Relaxed structures from a DFT study of Al substituting for Hf at the (-111) twin boundary in monoclinic HfO2

They can include metastable forms and reference structures, such as a clean host or a free molecule. Learned potentials proposed many of the starting structures, and made any amorphous part.

A periodic cell (1 Al, 119 Hf and 240 O atoms, charge -1), relaxed in r2SCAN:
360
Lattice="10.2331 -6.5272 0 9.9524 6.5272 0 3.0351 1.2752 31.4417" pbc="T T T"
O 3.45 1.738 0.794
O 10.177 1.739 0.794
O 16.906 1.739 0.793
O 10.798 -5.413 1.152
O 7.293 1.113 1.153
O 14.021 1.114 1.153
O 8.937 -2.323 1.377
O 15.664 -2.324 1.378
O 12.159 4.204 1.378
Hf 8.862 -4.535 1.634
O 5.185 -0.169 1.586
O 11.912 -0.169 1.584
O 18.641 -0.169 1.584
Hf 5.358 1.992 1.636
Hf 12.085 1.992 1.636
Hf 7.192 -0.975 1.849
Hf 13.92 -0.975 1.847
Hf 10.416 5.553 1.847
O 5.901 -2.534 2.344
O 12.628 -2.534 2.343
Hf 3.979 -1.664 2.255
Hf 10.707 -1.663 2.256
Hf 17.436 -1.665 2.254
O 9.124 3.993 2.343
Hf 12.413 -4.577 2.362
Hf 8.908 1.95 2.363
Hf 15.637 1.95 2.362
O 2.393 -0.21 2.696
O 9.121 -0.21 2.697
O 15.849 -0.21 2.695
O 10.429 -3.684 2.944
O 6.925 2.843 2.945
O 13.652 2.844 2.943
O 7.647 -4.494 3.259
O 4.142 2.035 3.261
O 10.87 2.033 3.261
O 6.917 -0.528 3.909
O 13.644 -0.529 3.905
O 10.14 5.999 3.905
O 4.138 -1.361 4.292
O 10.866 -1.36 4.292
O 17.595 -1.361 4.29
O 12.178 -4.787 4.532
O 8.673 1.741 4.533
O 15.401 1.741 4.53
Hf 2.124 -0.447 4.824
Hf 8.851 -0.447 4.826
Hf 15.579 -0.447 4.822
O 8.695 -2.487 4.938
O 15.425 -2.487 4.942
O 11.919 4.04 4.939
Hf 10.645 -3.404 5.095
Hf 7.14 3.124 5.099
Hf 13.868 3.123 5.096
Hf 7.402 -4.046 5.264
Hf 14.131 -4.048 5.269
Hf 10.624 2.481 5.269
O 9.349 -4.934 5.431
O 5.846 1.594 5.432
O 12.572 1.594 5.432
Hf 5.658 -0.438 5.525
Hf 12.386 -0.439 5.522
Hf 19.116 -0.44 5.52
O 5.89 -2.629 5.827
O 12.619 -2.631 5.828
O 9.111 3.897 5.83
O 3.667 0.454 6.024
O 10.395 0.455 6.028
O 17.123 0.454 6.021
O 7.582 -0.334 6.417
O 14.308 -0.334 6.41
O 10.804 6.191 6.41
O 10.436 -2.945 7.077
O 6.931 3.575 7.086
O 13.661 3.581 7.08
O 7.635 -3.772 7.446
O 10.858 2.755 7.449
O 14.366 -3.775 7.451
O 5.411 -0.66 7.669
O 12.138 -0.664 7.667
O 18.866 -0.663 7.664
Hf 12.377 -2.859 7.982
Hf 8.866 3.67 7.988
Hf 15.601 3.671 7.979
O 12.186 -4.896 8.082
O 8.685 1.633 8.094
O 15.408 1.635 8.083
Hf 3.899 0.745 8.239
Hf 10.631 0.746 8.238
Hf 17.357 0.744 8.227
Hf 7.386 0.082 8.431
Hf 14.11 0.079 8.421
Hf 10.606 6.608 8.422
O 16.06 -0.81 8.538
O 12.555 5.716 8.542
O 9.337 -0.809 8.55
Hf 9.143 -2.846 8.666
Hf 15.87 -2.843 8.678
Hf 12.363 3.682 8.668
O 9.379 -5.038 8.97
O 5.879 1.491 8.979
O 12.606 1.492 8.967
O 7.16 -1.933 9.181
O 13.888 -1.937 9.181
O 10.379 4.593 9.181
O 11.078 -2.771 9.549
O 7.575 3.777 9.563
O 14.307 3.78 9.551
O 3.698 1.166 10.23
O 10.435 1.176 10.234
O 17.151 1.162 10.215
O 7.637 0.373 10.616
O 14.349 0.364 10.6
O 21.077 0.362 10.597
O 8.899 -3.071 10.807
O 15.634 -3.064 10.821
O 12.128 3.467 10.806
Hf 5.63 1.271 11.13
Hf 12.359 1.255 11.129
Hf 19.095 1.267 11.13
O 5.452 -0.761 11.19
O 12.156 -0.777 11.163
O 18.89 -0.769 11.2
Hf 7.397 -1.65 11.388
Hf 14.092 -1.649 11.397
Hf 10.61 4.871 11.387
Hf 14.096 4.246 11.547
Hf 10.872 -2.327 11.56
Hf 7.36 4.236 11.579
O 12.826 -3.223 11.675
O 9.323 3.311 11.701
O 16.049 3.321 11.698
Hf 2.406 1.28 11.837
Hf 15.881 1.277 11.808
Hf 9.181 1.272 11.851
O 9.369 -0.916 12.103
O 12.568 5.636 12.103
O 16.022 -0.92 12.157
O 10.648 -4.357 12.344
O 13.882 2.196 12.321
O 7.164 2.173 12.363
O 11.137 1.344 12.749
O 4.367 1.362 12.724
O 17.799 1.354 12.699
O 7.18 -1.183 13.367
O 13.763 -1.177 13.368
O 10.374 5.356 13.361
O 11.121 -2.052 13.676
O 7.61 4.503 13.674
O 14.339 4.561 13.672
O 15.607 1.05 13.94
O 8.953 1.017 13.973
O 2.17 1.076 13.979
O 12.11 3.419 14.218
O 8.882 -3.157 14.252
O 15.636 -3.141 14.289
Hf 9.182 -1.117 14.267
Hf 15.692 -1.101 14.314
Hf 12.34 5.441 14.277
Hf 7.347 2.508 14.402
Hf 14.065 2.536 14.366
Hf 10.806 -4.007 14.518
Hf 17.554 1.788 14.747
Al 12.636 -1.423 14.787
Hf 4.122 1.824 14.767
Hf 10.963 1.805 14.838
O 19.493 0.947 14.944
Hf 5.964 -1.149 14.987
O 6.137 1.007 15.036
Hf 9.136 5.361 14.97
O 12.692 -3.262 15.195
O 15.829 3.182 15.246
O 12.909 1.274 15.292
O 9.12 3.156 15.252
O 10.992 -0.429 15.48
O 4.028 -0.27 15.477
O 17.392 -0.33 15.472
O 14.248 -0.957 15.774
O 7.896 -0.914 15.822
O 11.055 5.645 15.833
O 14.517 -3.924 16.643
O 10.543 -3.355 16.576
O 17.711 2.6 16.618
O 11.006 2.735 16.661
O 7.02 3.631 16.854
O 13.771 3.745 16.916
O 5.944 -1.53 17.177
O 15.876 0.737 17.244
O 9.249 0.799 17.222
O 9.101 5.014 17.176
O 2.479 0.729 17.32
Hf 12.587 -3.713 17.431
Hf 15.772 2.831 17.444
O 12.546 -1.667 17.521
Hf 9.057 2.871 17.453
Hf 3.969 -0.717 17.634
Hf 17.373 -0.724 17.614
Hf 10.759 -0.635 17.637
Hf 14.024 -0.166 17.736
Hf 7.424 -0.146 17.804
Hf 10.599 6.394 17.84
O 5.444 0.713 18.016
O 18.827 0.721 18.046
Hf 9.104 -3.774 18.078
O 12.092 0.775 18.064
Hf 5.605 2.767 18.131
Hf 12.338 2.853 18.128
O 8.906 -1.572 18.343
O 15.51 -1.549 18.385
O 12.03 4.992 18.45
O 14.223 1.907 18.635
O 11.023 -4.61 18.696
O 7.543 1.893 18.66
O 17.02 2.92 19.03
O 13.833 -3.703 19.061
O 10.28 2.95 19.07
O 17.726 -1.296 19.593
O 14.241 5.264 19.616
O 10.987 -1.222 19.653
O 7.118 -0.472 19.952
O 13.804 -0.437 19.988
O 10.296 6.093 19.991
O 9.276 -3.52 20.264
O 5.802 3.007 20.282
O 12.514 3.012 20.286
Hf 9.074 -1.344 20.534
Hf 15.767 -1.332 20.527
O 9.262 0.717 20.623
O 15.995 0.712 20.604
Hf 12.278 5.202 20.569
O 2.524 0.706 20.666
Hf 7.309 1.583 20.792
Hf 14.023 1.58 20.774
Hf 20.748 1.6 20.8
Hf 14.043 -4.259 20.99
Hf 10.532 2.279 20.988
Hf 17.26 2.277 20.975
O 12.082 -3.378 21.185
Hf 5.573 -1.356 21.206
Hf 12.289 -1.341 21.211
O 8.568 3.141 21.206
O 15.306 3.137 21.169
Hf 8.769 5.179 21.202
O 5.338 0.826 21.523
O 12.051 0.844 21.536
O 18.778 0.84 21.533
O 7.544 -2.242 21.769
O 14.277 -2.243 21.764
O 10.764 4.295 21.771
O 10.337 -1.414 22.135
O 17.066 -1.401 22.114
O 13.587 5.102 22.129
O 7.51 1.109 22.791
O 14.237 1.123 22.783
O 20.958 1.127 22.803
O 13.814 -4.564 23.18
O 10.304 1.971 23.171
O 17.031 1.968 23.164
O 5.802 -1.134 23.378
O 12.527 -1.133 23.377
O 19.247 -1.133 23.372
Hf 5.563 1.05 23.677
Hf 12.29 1.058 23.674
Hf 19.014 1.056 23.678
O 9.256 -3.432 23.781
O 5.756 3.093 23.767
O 12.479 3.097 23.78
Hf 14.032 -2.542 23.94
Hf 10.523 3.989 23.943
Hf 17.257 3.986 23.942
Hf 10.554 -1.885 24.11
Hf 17.28 -1.885 24.097
Hf 13.781 4.64 24.11
O 8.6 -0.995 24.305
O 15.328 -0.996 24.29
O 11.825 5.534 24.29
Hf 8.795 1.047 24.375
Hf 15.521 1.047 24.368
Hf 22.25 1.047 24.378
O 12.063 -3.29 24.685
O 8.557 3.238 24.683
O 15.288 3.236 24.684
O 4.055 0.123 24.9
O 10.782 0.13 24.897
O 17.506 0.129 24.896
O 6.847 0.99 25.272
O 13.578 0.986 25.268
O 20.302 0.985 25.276
O 14.237 -3.014 25.938
O 10.729 3.517 25.94
O 17.459 3.51 25.941
O 10.319 -2.195 26.302
O 17.046 -2.194 26.296
O 13.543 4.331 26.301
O 12.538 -5.26 26.53
O 9.033 1.268 26.53
O 15.76 1.267 26.528
Hf 12.298 -3.076 26.845
Hf 15.522 3.449 26.846
Hf 8.791 3.452 26.843
O 12.513 -1.039 26.868
O 19.239 -1.039 26.87
O 15.737 5.487 26.869
Hf 10.552 -0.174 27.063
Hf 17.279 -0.174 27.061
Hf 13.777 6.353 27.064
Hf 7.062 0.51 27.255
Hf 13.79 0.51 27.253
Hf 20.517 0.51 27.257
O 5.093 1.387 27.444
O 11.822 1.388 27.441
O 18.548 1.387 27.446
Hf 15.53 -3.092 27.502
Hf 12.024 3.435 27.504
Hf 18.753 3.435 27.504
O 8.578 -0.904 27.779
O 15.306 -0.904 27.778
O 11.801 5.624 27.779
O 10.776 -3.99 28.082
O 7.272 2.538 28.08
O 14 2.537 28.082
O 13.57 -3.14 28.458
O 10.065 3.386 28.459
O 16.793 3.387 28.461
O 10.799 -0.836 29.005
O 17.526 -0.838 29.004
O 14.023 5.689 29.005
O 6.849 0.192 29.4
O 13.578 0.192 29.399
O 20.306 0.192 29.402
O 15.772 -2.882 29.637
O 12.267 3.645 29.638
O 18.996 3.645 29.639
Hf 8.764 -0.697 29.939
Hf 15.492 -0.698 29.937
Hf 11.987 5.829 29.939
O 8.967 1.37 30.032
O 15.696 1.37 30.032
O 22.424 1.37 30.031
Hf 6.978 2.232 30.221
Hf 13.706 2.231 30.221
Hf 20.434 2.231 30.221
Hf 13.91 -3.702 30.433
Hf 10.405 2.825 30.434
Hf 17.133 2.825 30.434
Hf 12.028 -0.741 30.6
Hf 18.755 -0.742 30.6
Hf 15.252 5.786 30.601
O 5.147 1.332 30.752
O 11.876 1.332 30.752
O 18.603 1.332 30.753
O 11.953 -2.9 30.886
O 8.448 3.628 30.887
O 15.177 3.627 30.887
O 14.054 -1.553 31.19
O 10.549 4.975 31.193
O 17.278 4.976 31.193
O 10.08 -0.539 31.429
O 16.807 -0.54 31.428
O 13.304 5.987 31.428

A periodic cell (120 Hf and 240 O atoms), relaxed in r2SCAN:
360
Lattice="10.2331 -6.5272 0 9.9524 6.5272 0 3.0351 1.2752 31.4417" pbc="T T T"
O 3.452 1.738 0.791
O 10.18 1.738 0.79
O 16.909 1.738 0.791
O 10.8 -5.415 1.15
O 14.024 1.112 1.15
O 7.295 1.112 1.15
O 8.937 -2.327 1.376
O 15.665 -2.327 1.376
O 12.162 4.201 1.375
Hf 8.866 -4.536 1.633
O 5.186 -0.171 1.578
O 11.915 -0.171 1.577
O 18.644 -0.171 1.578
Hf 5.36 1.99 1.633
Hf 12.09 1.991 1.632
Hf 7.194 -0.978 1.844
Hf 13.923 -0.977 1.843
Hf 10.419 5.55 1.844
Hf 3.982 -1.665 2.249
Hf 10.711 -1.666 2.248
Hf 17.44 -1.666 2.246
O 5.903 -2.536 2.343
O 12.632 -2.536 2.343
O 9.128 3.991 2.343
Hf 12.416 -4.578 2.358
Hf 8.911 1.948 2.357
Hf 15.639 1.949 2.357
O 2.395 -0.212 2.692
O 9.123 -0.212 2.692
O 15.853 -0.212 2.691
O 10.431 -3.685 2.943
O 6.927 2.842 2.941
O 13.655 2.842 2.942
O 7.65 -4.497 3.258
O 4.145 2.029 3.259
O 10.874 2.028 3.257
O 6.918 -0.528 3.904
O 13.647 -0.527 3.902
O 10.143 6.001 3.903
O 4.14 -1.36 4.288
O 10.869 -1.36 4.287
O 17.597 -1.361 4.286
O 12.18 -4.788 4.529
O 8.675 1.74 4.528
O 15.403 1.74 4.528
Hf 2.127 -0.447 4.818
Hf 8.854 -0.447 4.816
Hf 15.585 -0.447 4.815
O 8.698 -2.487 4.938
O 15.426 -2.487 4.936
O 11.921 4.04 4.935
Hf 10.647 -3.404 5.09
Hf 7.142 3.122 5.088
Hf 13.871 3.122 5.088
Hf 7.405 -4.046 5.258
Hf 14.132 -4.047 5.26
Hf 10.629 2.481 5.257
O 9.352 -4.933 5.433
O 5.846 1.594 5.431
O 12.575 1.594 5.432
Hf 5.659 -0.438 5.516
Hf 12.389 -0.44 5.512
Hf 19.118 -0.439 5.513
O 5.891 -2.63 5.825
O 12.619 -2.631 5.826
O 9.114 3.897 5.824
O 3.668 0.455 6.025
O 10.396 0.455 6.023
O 17.126 0.455 6.021
O 7.583 -0.334 6.409
O 14.312 -0.337 6.406
O 10.807 6.19 6.41
O 10.44 -2.948 7.081
O 6.935 3.577 7.078
O 13.663 3.58 7.078
O 7.638 -3.769 7.447
O 14.363 -3.769 7.449
O 10.86 2.757 7.446
O 5.411 -0.663 7.665
O 12.14 -0.664 7.662
O 18.869 -0.663 7.663
Hf 12.377 -2.857 7.976
Hf 8.874 3.671 7.97
Hf 15.603 3.671 7.971
O 12.187 -4.892 8.087
O 8.684 1.636 8.09
O 15.412 1.635 8.081
Hf 3.899 0.745 8.228
Hf 10.631 0.743 8.217
Hf 17.362 0.745 8.219
Hf 7.385 0.082 8.413
Hf 14.115 0.083 8.409
Hf 10.609 6.609 8.414
O 9.333 -0.809 8.541
O 16.061 -0.809 8.539
O 12.558 5.717 8.546
Hf 9.145 -2.845 8.662
Hf 15.871 -2.843 8.659
Hf 12.367 3.681 8.659
O 9.386 -5.036 8.97
O 5.875 1.49 8.97
O 12.605 1.489 8.967
O 7.158 -1.932 9.182
O 13.886 -1.931 9.184
O 10.382 4.593 9.181
O 7.578 3.779 9.55
O 11.083 -2.752 9.559
O 14.307 3.772 9.551
O 3.695 1.168 10.229
O 10.438 1.158 10.223
O 17.162 1.165 10.213
O 7.622 0.37 10.605
O 14.348 0.369 10.6
O 21.082 0.368 10.608
O 8.9 -3.071 10.805
O 15.633 -3.069 10.805
O 12.129 3.459 10.807
Hf 5.621 1.266 11.115
Hf 12.358 1.256 11.118
Hf 19.1 1.273 11.125
O 5.441 -0.766 11.192
O 12.171 -0.773 11.212
O 18.905 -0.765 11.205
Hf 7.389 -1.655 11.37
Hf 14.117 -1.654 11.374
Hf 10.616 4.871 11.374
Hf 7.375 4.233 11.54
Hf 14.097 4.234 11.54
Hf 10.873 -2.319 11.56
O 12.832 -3.211 11.701
O 9.322 3.309 11.687
O 16.045 3.316 11.693
Hf 2.411 1.283 11.836
Hf 9.165 1.27 11.811
Hf 15.89 1.273 11.801
O 9.346 -0.916 12.1
O 16.073 -0.915 12.104
O 12.569 5.621 12.109
O 7.152 2.185 12.339
O 13.876 2.184 12.34
O 10.653 -4.337 12.35
O 4.368 1.355 12.728
O 11.106 1.353 12.735
O 17.809 1.353 12.703
O 7.143 -1.192 13.366
O 13.879 -1.178 13.371
O 10.383 5.294 13.375
O 11.085 -2.016 13.71
O 7.599 4.513 13.686
O 14.317 4.51 13.685
O 8.905 1.038 13.935
O 15.621 1.036 13.936
O 2.162 1.043 13.966
O 8.871 -3.16 14.26
O 15.638 -3.159 14.285
Hf 9.108 -1.124 14.264
Hf 15.837 -1.123 14.275
O 12.12 3.364 14.298
Hf 12.338 5.413 14.275
Hf 7.323 2.488 14.373
Hf 14.039 2.49 14.375
Hf 10.81 -4.01 14.507
Hf 17.554 1.794 14.749
Hf 4.113 1.807 14.766
Hf 10.829 1.813 14.79
O 19.516 0.95 14.939
Hf 5.935 -1.166 14.992
Hf 12.655 -1.168 14.986
O 6.124 0.999 15.045
Hf 9.155 5.374 14.986
O 12.834 1.005 15.08
O 12.703 -3.333 15.192
O 9.091 3.143 15.266
O 15.807 3.155 15.252
O 4.015 -0.285 15.479
O 10.72 -0.301 15.512
O 17.434 -0.3 15.489
O 7.846 -0.904 15.834
O 11.065 5.641 15.842
O 14.552 -0.926 15.858
O 10.549 -3.336 16.578
O 17.708 2.615 16.624
O 14.512 -3.908 16.651
O 10.995 2.645 16.659
O 7.015 3.673 16.896
O 13.745 3.686 16.882
O 5.904 -1.53 17.189
O 12.522 -1.535 17.186
O 9.117 5.017 17.184
O 2.476 0.762 17.316
O 9.188 0.809 17.312
O 15.911 0.761 17.331
Hf 12.577 -3.712 17.43
Hf 15.778 2.845 17.463
Hf 9.036 2.881 17.478
Hf 3.952 -0.719 17.637
Hf 17.385 -0.726 17.634
Hf 10.698 -0.56 17.681
Hf 7.373 -0.135 17.834
Hf 14.095 -0.134 17.843
Hf 10.594 6.41 17.851
O 5.397 0.726 18.042
O 18.839 0.731 18.045
Hf 9.105 -3.759 18.08
O 12.105 0.779 18.117
Hf 5.586 2.797 18.142
Hf 12.318 2.856 18.137
O 8.885 -1.564 18.355
O 15.523 -1.542 18.432
O 12.034 5 18.439
O 11.025 -4.594 18.698
O 7.499 1.914 18.671
O 14.222 1.919 18.655
O 17.022 2.941 19.046
O 13.785 -3.593 19.064
O 10.272 2.973 19.073
O 11.024 -1.287 19.607
O 17.738 -1.292 19.608
O 14.238 5.241 19.611
O 7.107 -0.465 19.957
O 13.807 -0.434 19.984
O 10.303 6.098 19.989
O 9.278 -3.52 20.268
O 5.778 3.008 20.296
O 12.504 3.017 20.294
Hf 9.069 -1.355 20.538
Hf 15.783 -1.33 20.566
O 2.534 0.717 20.63
O 9.272 0.711 20.59
O 15.988 0.717 20.61
Hf 12.279 5.204 20.575
Hf 7.302 1.587 20.801
Hf 14.019 1.595 20.802
Hf 20.747 1.603 20.809
Hf 14.035 -4.251 20.998
Hf 10.529 2.277 21
Hf 17.261 2.276 20.988
O 12.077 -3.382 21.217
Hf 5.567 -1.352 21.213
Hf 12.292 -1.348 21.222
O 8.566 3.137 21.209
O 15.301 3.141 21.19
Hf 8.783 5.18 21.217
O 5.333 0.827 21.522
O 12.05 0.838 21.533
O 18.779 0.839 21.533
O 7.545 -2.235 21.762
O 14.27 -2.228 21.77
O 10.761 4.3 21.771
O 10.344 -1.406 22.119
O 17.079 -1.4 22.128
O 13.581 5.119 22.129
O 7.514 1.101 22.787
O 14.236 1.112 22.788
O 20.964 1.106 22.797
O 13.815 -4.561 23.168
O 10.304 1.971 23.165
O 17.033 1.969 23.164
O 5.801 -1.138 23.377
O 12.522 -1.134 23.38
O 19.252 -1.135 23.381
Hf 5.565 1.05 23.68
Hf 12.29 1.055 23.684
Hf 19.018 1.053 23.685
O 9.261 -3.432 23.763
O 5.758 3.093 23.764
O 12.482 3.096 23.768
Hf 17.259 3.985 23.948
Hf 14.034 -2.542 23.951
Hf 10.528 3.989 23.953
Hf 10.556 -1.888 24.113
Hf 17.285 -1.889 24.117
Hf 13.783 4.638 24.118
O 8.603 -0.998 24.298
O 15.329 -0.997 24.296
O 11.827 5.531 24.299
Hf 8.797 1.045 24.38
Hf 15.525 1.046 24.378
Hf 22.253 1.046 24.38
O 12.066 -3.293 24.682
O 8.56 3.233 24.684
O 15.289 3.233 24.683
O 4.055 0.128 24.895
O 10.78 0.131 24.895
O 17.507 0.13 24.897
O 6.85 0.987 25.269
O 13.578 0.989 25.27
O 20.305 0.99 25.274
O 14.239 -3.021 25.938
O 10.734 3.506 25.94
O 17.463 3.505 25.937
O 10.321 -2.196 26.294
O 17.048 -2.196 26.296
O 13.545 4.33 26.297
O 12.539 -5.263 26.53
O 9.033 1.264 26.53
O 15.761 1.265 26.529
Hf 12.3 -3.079 26.849
Hf 15.525 3.447 26.849
O 12.514 -1.041 26.862
O 19.242 -1.041 26.862
Hf 8.795 3.448 26.85
O 15.739 5.485 26.862
Hf 10.555 -0.176 27.067
Hf 17.283 -0.175 27.068
Hf 13.779 6.351 27.067
Hf 7.064 0.506 27.258
Hf 13.792 0.506 27.258
Hf 20.521 0.506 27.26
O 5.095 1.384 27.444
O 11.823 1.385 27.444
O 18.551 1.384 27.447
Hf 15.533 -3.095 27.506
Hf 12.029 3.433 27.507
Hf 18.757 3.432 27.505
O 8.58 -0.908 27.777
O 15.308 -0.907 27.778
O 11.804 5.62 27.778
O 10.778 -3.99 28.08
O 7.273 2.537 28.08
O 14.002 2.537 28.08
O 13.573 -3.141 28.458
O 10.068 3.387 28.459
O 16.797 3.386 28.458
O 10.802 -0.844 29.002
O 17.53 -0.845 29.003
O 14.026 5.683 29.003
O 6.852 0.189 29.397
O 13.58 0.189 29.397
O 20.308 0.189 29.398
O 15.773 -2.886 29.639
O 12.269 3.641 29.639
O 18.998 3.641 29.638
Hf 8.765 -0.702 29.939
Hf 15.493 -0.701 29.939
Hf 11.989 5.826 29.94
O 8.971 1.366 30.027
O 15.699 1.366 30.026
O 22.428 1.367 30.026
Hf 6.981 2.229 30.223
Hf 13.709 2.228 30.223
Hf 20.437 2.229 30.223
Hf 13.912 -3.708 30.434
Hf 10.408 2.819 30.434
Hf 17.136 2.82 30.433
Hf 12.031 -0.745 30.6
Hf 18.759 -0.745 30.6
Hf 15.255 5.782 30.6
O 5.151 1.328 30.752
O 11.879 1.328 30.753
O 18.607 1.328 30.753
O 11.957 -2.904 30.885
O 8.452 3.624 30.885
O 15.181 3.624 30.885
O 14.056 -1.551 31.196
O 10.552 4.977 31.198
O 17.28 4.975 31.195
O 10.082 -0.543 31.425
O 16.811 -0.543 31.425
O 13.307 5.984 31.426
